Calculated properties

Task: estimate the TASK result for an O vacancy with added 2 H near the interface of SiO2 on Si(001) (model 2) (in the amorphous SiO₂, 1.4 Å away from interface 1) (remark: one site in one model; shallow levels aren't counted).
Answer: q for all EF within the Si band gap 0.00 e

Task: estimate the r2SCAN result for missing N atom near the interface of a Si₂N₂O film on Si(001) (distance to interface 1 = 2.4 Å, in a-Si₂N₂O, Si coordination number 3) (remark: one site in one model; shallow levels aren't counted; the defect moves or rebonds away from this site).
Answer: q for all EF within the Si band gap 1 e

Q: What does r2SCAN give for a Si dangling bond (backed by three Si, a centre of the Pb family) with added F near the interface of HfO₂/SiO₂ stack on Si(110) (0.6 Å inside the Si from interface 4, where its bottom (110) surface meets SiO₂) (remark: one site in one model; shallow levels aren't counted; a lower structure may be missing)?
A: The q for all EF within the Si band gap is 0.00 e.

Task: estimate the TASK result for an O vacancy near the interface of Hf0.5Zr0.5O2/SiO2 on Si(001) (2.7 Å into the amorphous SiO2 from interface 2, the first interface of SiO2 with Hf0.5Zr0.5O2, at a site bonded to 2 Si) (remark: one site in one model; shallow levels aren't counted).
Answer: q for all EF within the Si band gap 0.00 e